DFT results

Task: estimate the HSE06+D3(BJ) result for TiMo₂Se₆ (space group P3m1) (-1.5% biaxial strain parallel to (0001)).
Answer: mean atomic volume 18.8 Å³/atom